Calculated properties

| Crystal | Case | Functional | Remark | Energy of the crystal that it was cut from relative to the bulk wurtzite (P63mc) phase [meV per cation] |
|---|---|---|---|---|
| (110) slab in vacuum with 10 cation layers cleaved from bulk rock-salt GaN (space group Fm-3m) | nothing adsorbed on either face | LDA on r2SCAN+rVV10 geometries | not checked against measurements | 872.5 |
| a free-standing (110) film of 5 cation layers cut from rock salt (Fm-3m) ZnO | bare | PBEsol on r2SCAN+rVV10 geometries | not checked against measurements | 226.5 |